Computed values

BaLaPd2P2 (P-3m1) by MACE-MPA-0 (machine-learned potential) → modulus of rigidity (Hill average) 29.45 GPa, E_VRH 78.48 GPa, stiffness matrix element C11 132.2 GPa, stiffness matrix element C12 71.46 GPa, stiffness matrix element C13 52.03 GPa, stiffness matrix element C33 100.7 GPa
Pb4SnSSe4 (I4/m) by PET-OMat-S (machine-learned potential) → modulus of rigidity (Hill average) 23.15 GPa, E_VRH 59.55 GPa, stiffness matrix element C11 99.61 GPa, stiffness matrix element C12 26.68 GPa, stiffness matrix element C13 13.35 GPa, stiffness matrix element C33 111.4 GPa
ordered Mg0.25Hg0.25Zn0.5Se0.25S0.75 (Cm) by DFT-HSE06 → modulus of rigidity (Hill average) 23.68 GPa, E_VRH 63.06 GPa, energy of mixing ΔE_mix (reference states: MgHgZn2Se4 and MgHgZn2S4, both in space group Cm) -6.936 meV per atom, Poisson's ratio from the Hill-averaged bulk and shear moduli 0.332, polycrystalline longitudinal sound velocity 4.420 km/s, vt (polycrystal) 2.217 km/s
TaNb2Co9 (R-3m) by MACE-MPA-0 (machine-learned potential) → modulus of rigidity (Hill average) 97.88 GPa, E_VRH 257.5 GPa, stiffness matrix element C11 389.3 GPa, stiffness matrix element C12 180.9 GPa, stiffness matrix element C13 143.8 GPa, stiffness matrix element C33 378.3 GPa
CrMo2CN2 (P-6m2) by PET-OMat-S (machine-learned potential) → modulus of rigidity (Hill average) 175.2 GPa, E_VRH 432.9 GPa, stiffness matrix element C11 521.4 GPa, stiffness matrix element C12 143.2 GPa, stiffness matrix element C13 100.1 GPa, stiffness matrix element C33 747.6 GPa
Y2SnC (R-3m) by PET-OMat-S (machine-learned potential) → modulus of rigidity (Hill average) 45.08 GPa, E_VRH 112.2 GPa, stiffness matrix element C11 145.0 GPa, stiffness matrix element C12 39.03 GPa, stiffness matrix element C13 38.19 GPa, stiffness matrix element C33 137.4 GPa
CdSnGe2O6 (C2/c) by MACE-MPA-0 (machine-learned potential) → modulus of rigidity (Hill average) 20.26 GPa, E_VRH 54.31 GPa, Poisson's ratio from the Hill-averaged bulk and shear moduli 0.340, polycrystalline longitudinal sound velocity 3.972 km/s, vt (polycrystal) 1.955 km/s, Debye temperature derived from elastic moduli 266.2 K
Mn2Ni4Zn3 (C2/m) by MACE-MPA-0 (machine-learned potential) → modulus of rigidity (Hill average) 56.51 GPa, E_VRH 149.8 GPa, Poisson's ratio from the Hill-averaged bulk and shear moduli 0.325, polycrystalline longitudinal sound velocity 5.192 km/s, vt (polycrystal) 2.643 km/s, Debye temperature derived from elastic moduli 381.6 K
IrCo7 (R-3m) by SevenNet-0 (machine-learned potential) → modulus of rigidity (Hill average) 72.18 GPa, E_VRH 196.1 GPa, stiffness matrix element C11 384.2 GPa, stiffness matrix element C12 205.3 GPa, stiffness matrix element C13 140.4 GPa, stiffness matrix element C33 348.2 GPa
BeAg2Cl4 (I-42m) by DFT-PBEsol → modulus of rigidity (Hill average) 3.61 GPa, E_VRH 10.23 GPa, stiffness matrix element C11 22.45 GPa, stiffness matrix element C12 17.16 GPa, stiffness matrix element C13 22.00 GPa, stiffness matrix element C33 30.11 GPa
Co3Cu5 (R-3m) by MACE-MPA-0 (machine-learned potential) → modulus of rigidity (Hill average) 64.87 GPa, E_VRH 170.7 GPa, stiffness matrix element C11 285.8 GPa, stiffness matrix element C12 125.9 GPa, stiffness matrix element C13 76.96 GPa, stiffness matrix element C33 266.7 GPa
Cs2SeTe2 (Cmc21) by MACE-MPA-0 (machine-learned potential) (remark: doubtful: it relaxed to a cell whose proportions differ from the given one's by over 8%) → modulus of rigidity (Hill average) 4.46 GPa, E_VRH 11.61 GPa, maximum zone-centre phonon frequency ω_max of the modelled cell 200.1 cm^-1, Poisson's ratio from the Hill-averaged bulk and shear moduli 0.301, polycrystalline longitudinal sound velocity 1.938 km/s, vt (polycrystal) 1.033 km/s
Ti3Ta3GeSi2 (P-62m) by PET-MAD-S 1.6 (machine-learned potential) → modulus of rigidity (Hill average) 88.67 GPa, E_VRH 224.8 GPa, stiffness matrix element C11 274.1 GPa, stiffness matrix element C12 88.88 GPa, stiffness matrix element C13 121.2 GPa, stiffness matrix element C33 241.8 GPa
Rb4Na2BiAs (C2/m) by DFT-PBEsol → modulus of rigidity (Hill average) 7.71 GPa, E_VRH 19.35 GPa, maximum zone-centre phonon frequency ω_max of the modelled cell 148.9 cm^-1, energy of mixing ΔE_mix (reference states: Rb2NaBi and Rb2NaAs, both in space group P63/mmc) 8.273 meV per atom, Poisson's ratio from the Hill-averaged bulk and shear moduli 0.254, polycrystalline longitudinal sound velocity 2.550 km/s
KGaPH (P3m1) by MACE-MPA-0 (machine-learned potential) → modulus of rigidity (Hill average) 20.27 GPa, E_VRH 51.91 GPa, stiffness matrix element C11 81.35 GPa, stiffness matrix element C12 24.33 GPa, stiffness matrix element C13 25.52 GPa, stiffness matrix element C33 50.07 GPa
zirconium oxide (P42/nmc) by DFT-r2SCAN (remark: doubtful: two programs disagree under PBEsol) → modulus of rigidity (Hill average) 73.46 GPa, E_VRH 195.3 GPa, Poisson's ratio from the Hill-averaged bulk and shear moduli 0.329, polycrystalline longitudinal sound velocity 6.914 km/s, vt (polycrystal) 3.490 km/s, Debye temperature derived from elastic moduli 519.0 K [experiment: Young's modulus = 200 GPa (tetragonal, ceramic), Poisson's ratio = 0.31 (298 K, partially stabilised with 3 mol% Y2O3); ZrO2 (monoclinic, P21/c): shear modulus = 96.5 GPa; ZrO2 (phase not stated): longitudinal speed of sound = 7020 m/s (ceramic, sample density 5.70 g/cm3), transverse speed of sound = 3660 m/s (ceramic, sample density 5.70 g/cm3)]